First-principles data

- cadmoselite (cadmium(II) selenide), -0.75% [11-20] uniaxial strain: r2SCAN meta-GGA a-axis lattice constant 4.347 Å, length of lattice vector c 7.096 Å, ρ_calc 5.504 g/cm^3, average nearest-neighbor distance ⟨dNN⟩ 2.654 Å, shortest Cd–X distance (X in the first shell) 2.654 Å, longest Cd–neighbour distance in the first coordination sphere 2.662 Å [measured: unstrained CdSe (P63mc): a = 6.05 Å, density = 5.74 g/cm³ (300 K)]